DFT results

Zn2MgO3 (Cc)
functional: r²SCAN
remark: signs depend on the cell's orientation
piezoelectric stress coefficient (e11): 0.66 C/m²
piezoelectric stress coefficient (e12): -0.65 C/m²
piezoelectric stress coefficient (e13): 0.01 C/m²
piezoelectric stress coefficient (e15): 0.46 C/m²
piezoelectric stress coefficient (e24): 0.47 C/m²
piezoelectric stress coefficient (e26): -0.66 C/m²

Ga2ZnTeS3 (P1)
functional: r²SCAN
remark: signs depend on the cell's orientation
piezoelectric stress coefficient (e31): -0.01 C/m²
piezoelectric stress coefficient (e32): -0.02 C/m²
piezoelectric stress coefficient (e33): -0.02 C/m²
piezoelectric stress coefficient (e34): 0.04 C/m²
piezoelectric stress coefficient (e35): 0.07 C/m²
piezoelectric stress coefficient (e36): -0.09 C/m²

MnMg3Se4 (Pmn21)
functional: r2SCAN+rVV10 and HSE06
remark: signs depend on the cell's orientation
piezoelectric stress coefficient (e15): 0.15 C/m²
piezoelectric stress coefficient (e24): 0.15 C/m²
piezoelectric stress coefficient (e31): 0.20 C/m²
piezoelectric stress coefficient (e32): 0.20 C/m²
piezoelectric stress coefficient (e33): -0.44 C/m²

SnGaAgS4 (I-4)
functional: r2SCAN+rVV10 and r2SCAN
remark: signs depend on the cell's orientation
piezoelectric stress coefficient (e14): -0.26 C/m²
piezoelectric stress coefficient (e15): -0.03 C/m²
piezoelectric stress coefficient (e31): 0.05 C/m²
piezoelectric stress coefficient (e36): -0.27 C/m²

CsIn3 (I-4m2)
functional: r²SCAN
remark: signs depend on the cell's orientation
piezoelectric stress coefficient (e15): 0.18 C/m²
piezoelectric stress coefficient (e31): -0.10 C/m²

SiO2 (I-42d)
functional: r²SCAN
remark: signs depend on the cell's orientation
piezoelectric stress coefficient (e14): 0.07 C/m²
piezoelectric stress coefficient (e36): 0.21 C/m²

Cd2Si2As3P (C2)
functional: r²SCAN
remark: signs depend on the cell's orientation
piezoelectric stress coefficient (e34): -0.05 C/m²
piezoelectric stress coefficient (e36): -0.12 C/m²

Se2F (P1)
functional: r2SCAN+rVV10 and r2SCAN
remark: signs depend on the cell's orientation
piezoelectric stress coefficient (e31): 0.03 C/m²
piezoelectric stress coefficient (e32): -0.21 C/m²
piezoelectric stress coefficient (e33): -0.15 C/m²
piezoelectric stress coefficient (e34): -0.29 C/m²
piezoelectric stress coefficient (e35): 0.26 C/m²
piezoelectric stress coefficient (e36): -0.02 C/m²

BaMnF4 (Cmc21)
functional: PBEsol+U
remark: signs depend on the cell's orientation
piezoelectric stress coefficient (e15): 0.00 C/m²
piezoelectric stress coefficient (e24): 0.47 C/m²
piezoelectric stress coefficient (e31): 0.05 C/m²
piezoelectric stress coefficient (e32): -0.07 C/m²
piezoelectric stress coefficient (e33): -0.46 C/m²

Be4Te3Se (P-4m2)
functional: r²SCAN
remark: signs depend on the cell's orientation
piezoelectric stress coefficient (e15): -0.27 C/m²
piezoelectric stress coefficient (e31): -0.27 C/m²

YLaO2Te (I4mm)
functional: r²SCAN
remark: signs depend on the cell's orientation
piezoelectric stress coefficient (e15): 0.92 C/m²
piezoelectric stress coefficient (e31): 0.30 C/m²
piezoelectric stress coefficient (e33): -0.02 C/m²

AgCuAl2Se4 (I-42m)
functional: r²SCAN
remark: signs depend on the cell's orientation
piezoelectric stress coefficient (e14): -0.04 C/m²
piezoelectric stress coefficient (e36): -0.09 C/m²

YCa2SbO6 (Pc)
functional: r²SCAN
remark: signs depend on the cell's orientation
piezoelectric stress coefficient (e31): -1.00 C/m²
piezoelectric stress coefficient (e32): -0.67 C/m²
piezoelectric stress coefficient (e33): -0.08 C/m²
piezoelectric stress coefficient (e35): -0.72 C/m²

Ta2ZnO6 (P321)
functional: r²SCAN
remark: signs depend on the cell's orientation
piezoelectric stress coefficient (e11): 0.17 C/m²
piezoelectric stress coefficient (e14): 0.67 C/m²

Cu2ZnSiTeSe3 (Cm)
functional: r²SCAN
remark: signs depend on the cell's orientation
piezoelectric stress coefficient (e11): -0.02 C/m²
piezoelectric stress coefficient (e12): -0.01 C/m²
piezoelectric stress coefficient (e13): -0.04 C/m²
piezoelectric stress coefficient (e15): -0.01 C/m²
piezoelectric stress coefficient (e24): 0.03 C/m²
piezoelectric stress coefficient (e26): -0.01 C/m²

ZnCaSi2N4 (I-4)
functional: r²SCAN
remark: signs depend on the cell's orientation
piezoelectric stress coefficient (e14): 0.55 C/m²
piezoelectric stress coefficient (e15): 0.46 C/m²
piezoelectric stress coefficient (e31): 0.44 C/m²
piezoelectric stress coefficient (e36): 1.04 C/m²

2H-SiC (P63mc)
functional: r²SCAN
remark: signs depend on the cell's orientation
piezoelectric stress coefficient (e15): -0.02 C/m²
piezoelectric stress coefficient (e31): -0.13 C/m²
piezoelectric stress coefficient (e33): 0.33 C/m²

Nd4Na5Si4O16F (I-4)
functional: r²SCAN
remark: signs depend on the cell's orientation
piezoelectric stress coefficient (e14): -0.04 C/m²
piezoelectric stress coefficient (e15): -0.03 C/m²
piezoelectric stress coefficient (e31): -0.03 C/m²
piezoelectric stress coefficient (e36): -0.26 C/m²

CdAg2SiTe3Se (Cm)
functional: r2SCAN+rVV10 and r2SCAN
remark: signs depend on the cell's orientation
piezoelectric stress coefficient (e31): -0.13 C/m²
piezoelectric stress coefficient (e32): 0.11 C/m²
piezoelectric stress coefficient (e33): -0.03 C/m²
piezoelectric stress coefficient (e35): 0.01 C/m²

AsOF3 (P1)
functional: r2SCAN+rVV10 and r2SCAN
remark: signs depend on the cell's orientation
piezoelectric stress coefficient (e11): -0.28 C/m²
piezoelectric stress coefficient (e12): 0.04 C/m²
piezoelectric stress coefficient (e13): 0.05 C/m²
piezoelectric stress coefficient (e14): 0.01 C/m²
piezoelectric stress coefficient (e15): 0.25 C/m²
piezoelectric stress coefficient (e16): 0.05 C/m²

Ni2ZnAsO6 (P1)
functional: r2SCAN+U and HSE06
remark: signs depend on the cell's orientation
piezoelectric stress coefficient (e31): -0.77 C/m²
piezoelectric stress coefficient (e32): -0.76 C/m²
piezoelectric stress coefficient (e33): -0.41 C/m²
piezoelectric stress coefficient (e34): -0.21 C/m²
piezoelectric stress coefficient (e35): -0.03 C/m²
piezoelectric stress coefficient (e36): 0.00 C/m²

Ba2NbO9P2F (P21)
functional: r²SCAN
remark: signs depend on the cell's orientation
piezoelectric stress coefficient (e34): 0.04 C/m²
piezoelectric stress coefficient (e36): 0.02 C/m²

FeVP4O14 (P1)
functional: r2SCAN+U and HSE06
remark: signs depend on the cell's orientation
piezoelectric stress coefficient (e31): -0.16 C/m²
piezoelectric stress coefficient (e32): -0.04 C/m²
piezoelectric stress coefficient (e33): -0.01 C/m²
piezoelectric stress coefficient (e34): 0.10 C/m²
piezoelectric stress coefficient (e35): 0.00 C/m²
piezoelectric stress coefficient (e36): 0.06 C/m²

NaSiBO4 (P63)
functional: r²SCAN
remark: signs depend on the cell's orientation
piezoelectric stress coefficient (e14): 0.08 C/m²
piezoelectric stress coefficient (e15): 0.08 C/m²
piezoelectric stress coefficient (e31): 0.05 C/m²
piezoelectric stress coefficient (e33): -0.50 C/m²

CuGaTeSe (I212121)
functional: r2SCAN+rVV10 and r2SCAN
remark: signs depend on the cell's orientation
piezoelectric stress coefficient (e14): -0.05 C/m²
piezoelectric stress coefficient (e25): -0.07 C/m²
piezoelectric stress coefficient (e36): -0.08 C/m²

Zn2Cd2Te3Se (C2)
functional: r2SCAN+rVV10 and r2SCAN
remark: signs depend on the cell's orientation
piezoelectric stress coefficient (e14): 0.01 C/m²
piezoelectric stress coefficient (e16): -0.05 C/m²
piezoelectric stress coefficient (e21): -0.06 C/m²
piezoelectric stress coefficient (e22): -0.02 C/m²
piezoelectric stress coefficient (e23): 0.04 C/m²
piezoelectric stress coefficient (e25): 0.04 C/m²

GaZnON (Pmc21)
functional: r²SCAN
remark: signs depend on the cell's orientation
piezoelectric stress coefficient (e15): -0.26 C/m²
piezoelectric stress coefficient (e24): -0.44 C/m²
piezoelectric stress coefficient (e31): -0.40 C/m²
piezoelectric stress coefficient (e32): -0.42 C/m²
piezoelectric stress coefficient (e33): 1.10 C/m²

In2ZnSe4 (I-4)
functional: r2SCAN+rVV10 and r2SCAN
remark: signs depend on the cell's orientation
piezoelectric stress coefficient (e14): -0.19 C/m²
piezoelectric stress coefficient (e15): 0.06 C/m²
piezoelectric stress coefficient (e31): 0.03 C/m²
piezoelectric stress coefficient (e36): -0.25 C/m²

SnCdAg2Se2S2 (C2)
functional: r2SCAN+rVV10 and r2SCAN
remark: signs depend on the cell's orientation
piezoelectric stress coefficient (e14): -0.18 C/m²
piezoelectric stress coefficient (e16): 0.22 C/m²
piezoelectric stress coefficient (e21): 0.21 C/m²
piezoelectric stress coefficient (e22): 0.00 C/m²
piezoelectric stress coefficient (e23): -0.27 C/m²
piezoelectric stress coefficient (e25): -0.15 C/m²

UCaLiF8 (I-4)
functional: r2SCAN+U and HSE06
remark: signs depend on the cell's orientation
piezoelectric stress coefficient (e14): 0.33 C/m²
piezoelectric stress coefficient (e15): 0.12 C/m²
piezoelectric stress coefficient (e31): -0.12 C/m²
piezoelectric stress coefficient (e36): -0.21 C/m²

Ca(SCN)2·4H2O (P3221)
functional: r2SCAN+rVV10 and r2SCAN
remark: signs depend on the cell's orientation
piezoelectric stress coefficient (e11): -0.02 C/m²
piezoelectric stress coefficient (e14): 0.00 C/m²

cubic ZnLiSb
functional: r²SCAN
remark: signs depend on the cell's orientation
piezoelectric stress coefficient (e14): 0.70 C/m²